First-principles data

Within DFT-PBEsol, monoclinic RuPdPt2Ge4 (Pm) is found to have a density of states within about 0.2 eV of the Fermi energy of 0.251 states/eV per atom. AuCuIn (F-43m) (on the lattice of AuAgIn) was studied in DFT-PBEsol, where its density of states within about 0.2 eV of the Fermi energy equals 0.428 states/eV per atom, its ħω_p (directional average) equals 7.664 eV and its orientationally averaged ρλ figure of merit equals 9.215 10⁻¹⁶ Ω m². hexagonal ZrWC2 (P-6m2) was studied in revPBE, where its density of states within about 0.2 eV of the Fermi energy equals 0.633 states/eV per atom and its ⟨vF⟩ equals 3.060 10⁵ m/s. Within DFT-PBE, rhombohedral ordered Al0.5InGa0.5Se3 (R3) (remark: doubtful) is found to have a density of states within about 0.2 eV of the Fermi energy of 0.013 states/eV per atom. Within DFT-PBE, trigonal BeMn2S2Se (P3m1) (lattice fixed to that of BeZn2S2Se) is found to have a density of states within about 0.2 eV of the Fermi energy of 0.404 states/eV per atom, a spin polarisation of the electronic states near the Fermi level of -44.27 % and a maximum site-projected spin moment of 4.186 μ_B. Within DFT-PBE, monoclinic CdIn2SnSb4 (Cm) (remark: doubtful) is found to have a density of states within about 0.2 eV of the Fermi energy of 0.044 states/eV per atom. tetragonal Fe3Mn4Pt (I4/mmm) was studied in DFT-PBE (remark: doubtful: a missing or small moment may come from starting with too little spin, or none), where its density of states within about 0.2 eV of the Fermi energy equals 1.478 states/eV per atom. Within DFT-r2SCAN, trigonal IrNi2Si6 (P-3m1) is found to have a density of states within about 0.2 eV of the Fermi energy of 0.262 states/eV per atom. Within optB86b-vdW, monoclinic TiTaVSi6 (P2) is found to have a density of states within about 0.2 eV of the Fermi energy of 0.300 states/eV per atom. tetragonal WSiO4 (I-4m2) was studied in DFT-r2SCAN, where its density of states within about 0.2 eV of the Fermi energy equals 0.463 states/eV per atom. Ta2AsP (Imm2) (-0.5% uniaxial strain along [010]) was studied in RPBE, where its density of states within about 0.2 eV of the Fermi energy equals 0.136 states/eV per atom. Within PBE+D3(BJ), monoclinic PtSSe (P21/m) (remark: doubtful) is found to have a density of states within about 0.2 eV of the Fermi energy of 0.150 states/eV per atom. In experiments on MnS (α, Fm-3m) at ambient pressure, the ordered moment is 5 μB (for Mn, 4.2 K). Within DFT-PBE, hexagonal MnS (manganese monosulfide) (P63/mmc) (at 20 GPa) is found to have a density of states within about 0.2 eV of the Fermi energy of 0.423 states/eV per atom, a ⟨vF⟩ of 2.809 10⁵ m/s and a maximum site-projected spin moment of 2.231 μ_B. hcp cadmium metal was studied in r²SCAN+D3(BJ), where its density of states within about 0.2 eV of the Fermi energy equals 0.206 states/eV per atom and its ⟨vF⟩ equals 14.88 10⁵ m/s. hexagonal Cs3Bi (caesium bismuthide) (P63/mmc) was studied in r²SCAN+D4 (remark: doubtful), where its density of states within about 0.2 eV of the Fermi energy equals 0.183 states/eV per atom. Ag5CuSn2 (Pm) (+0.8% biaxial strain in the (001) plane) was studied in DFT-r2SCAN, where its density of states within about 0.2 eV of the Fermi energy equals 0.266 states/eV per atom, its strain energy per atom equals 0.668 meV atom⁻¹ and its mean in-plane stress σ∥ (positive = tensile) equals 0.768 GPa. Within revPBE, Zr2CN (P4/mmm) (on the lattice of Nb2CN) is found to have a density of states within about 0.2 eV of the Fermi energy of 0.227 states/eV per atom. rhombohedral ZrW3TiC5 (R3m) (at 12 GPa) was studied in DFT-PBEsol, where its density of states within about 0.2 eV of the Fermi energy equals 0.422 states/eV per atom. rhombohedral ordered Ta0.25Nb0.75N (R-3m) was studied in r²SCAN+SOC, where its density of states within about 0.2 eV of the Fermi energy equals 0.437 states/eV per atom. Within rev-vdW-DF2, monoclinic NiIrCl6 (C2) (-4.5% uniaxial strain parallel to [100]) is found to have a density of states within about 0.2 eV of the Fermi energy of 0.635 states/eV per atom, a spin polarisation of the electronic states near the Fermi level of 83.88 % and a maximum site-projected spin moment of 1.011 μ_B. ZrSi4C3Ge2 (R3m) (at 6 GPa) was studied in GFN1-xTB (tight binding) (remark: doubtful: this method may have relaxed the cell to another structure than the given one), where its density of states within about 0.2 eV of the Fermi energy equals 0.447 states/eV per atom. Within DFT-r2SCAN, Hf2Nb2CrN5 (I4/mmm) (+2.4% biaxial strain in the (001) plane) is found to have a density of states within about 0.2 eV of the Fermi energy of 0.389 states/eV per atom, a spin polarisation of the electronic states near the Fermi level of 2.24 % and a maximum site-projected spin moment of 3.045 μ_B. Within DFT-PBE, tetragonal diplatinum silicide (+1.2% uniaxial strain parallel to [100]) is found to have a density of states within about 0.2 eV of the Fermi energy of 0.257 states/eV per atom and a ⟨vF⟩ of 10.26 10⁵ m/s. Within DFT-PBEsol, orthorhombic RePC (Pmm2) is found to have a density of states within about 0.2 eV of the Fermi energy of 0.332 states/eV per atom. Within DFT-PBEsol, rhombohedral TiTaC2 (R-3m) is found to have a density of states within about 0.2 eV of the Fermi energy of 0.293 states/eV per atom and a ⟨vF⟩ of 6.850 10⁵ m/s. Pd8PI (P-4) (+2% uniaxial strain along [110], other dimensions held) was studied in DFT-PBE, where its density of states within about 0.2 eV of the Fermi energy equals 0.495 states/eV per atom, its strain energy per atom equals 3.537 meV atom⁻¹ and its uniaxial tensile stress (negative in compression) equals 3.331 GPa. trigonal ordered SnSSe0.5Te0.5 (P3m1) was studied in r²SCAN+rVV10, where its density of states within about 0.2 eV of the Fermi energy equals 0.209 states/eV per atom. CrNbSe4 (Cmmm) was studied in DFT-PBE, where its density of states within about 0.2 eV of the Fermi energy equals 0.507 states/eV per atom and its spin polarisation of the electronic states near the Fermi level equals 33.88 %. Within WC, Cu3Au-type Ag3Au is found to have a density of states within about 0.2 eV of the Fermi energy of 0.262 states/eV per atom. C49 zirconium disilicide ((001) biaxial strain, ε = +3.6%) was studied in DFT-PBE, where its density of states within about 0.2 eV of the Fermi energy equals 0.293 states/eV per atom, its strain energy per atom equals 31.29 meV atom⁻¹ and its mean in-plane stress σ∥ (positive = tensile) equals 7.665 GPa. α-manganese(II) telluride was studied in DFT-PBE (remark: doubtful), where its density of states within about 0.2 eV of the Fermi energy equals 0.166 states/eV per atom. When Fe0.5Ni0.5 (alloy, Fm-3m) is measured, the ordered moment is 2.6 μB (for Fe, neutron diffraction and magnetometry). tetrataenite (NiFe) was studied in BLYP, where its density of states within about 0.2 eV of the Fermi energy equals 0.648 states/eV per atom, its ⟨vF⟩ equals 4.693 10⁵ m/s, its spin polarisation of the electronic states near the Fermi level equals -54.00 % and its maximum site-projected spin moment equals 2.726 μ_B.